Simulation summary

With r2SCAN+rVV10, we obtain for NaBiTeSe (P3m1, trigonal) (spin-restricted) an atomic volume of 29.5 A^3/atom.
With r²SCAN, we obtain for Cs2CrCl5 (P4/mmm, tetragonal) a magnetisation μ_0M computed with the r²SCAN functional of 0.00 T.
Calculations on Mn6CoB6 (Cmmm, orthorhombic) with r²SCAN yield an atomic volume of 8.7 A^3/atom.
Calculations on Ni4AlSi (P-6m2, hexagonal) with r²SCAN yield a mass per unit volume of 7.33 g/cc, a decomposition energy ΔE_d (compound minus competing phases) of 53 meV per atom, a cohesive energy of the solid of 4.95 eV per atom and a total density of states (TDOS) at E_F of 0.54 per eV per atom.